Computed values

According to GGA-PBEsol, MgHf4Zn (P4/mmm) has a lowest optical phonon at the zone centre (negative if imaginary) of 59.67 cm⁻¹.
At the r2SCAN+D3(BJ)-ATM level, a neutral Ta interstitial (Ta_i) in Cu3TaS3Te (R3m) (32-atom supercell) shows a net spin moment of the cell of 1 μB and a largest spin moment on one atom of 0.361 μB.
According to HSE, a neutral O vacancy (site 2 of 5) in Y6TaNbO14 (C2/m) (44-atom cell, from the pure elements) has a formation energy of 5.5 eV.
At the r²SCAN level, Ag at the Cd position (Ag_Cd) (site 1 of 2) in ordered Cd0.75Zn0.25Te (P-4m2) (1/12 substitution) shows a theoretical widest gap near the Fermi level of 1.159 eV and a theoretical gap between filled and empty levels of 0.000 eV.
At the r²SCAN level, a (10-11) slab of Ni2AuSn2Sb2 (R-3m) (film 11.0 angstroms in thickness) shows a surface energy of 0.6 J/m².
According to r²SCAN, Sb substituting for Mn in CsLaMnCl6 (P312) (1 in 6) has a theoretical widest gap near the Fermi level of 2.059 eV.
At the HSEsol level, a (110) slab of Ag4Si (P-421c) (film 7.7 angstroms in thickness) (remark: doubtful: it includes the strain energy of another functional's geometry) shows a surface energy of 1.0 J/m².
At the GGA-PBEsol level, a (100) slab of SrZn2AlSi (I4mm) (film 10.6 angstroms in thickness) shows a theoretical band gap of 0.0 eV.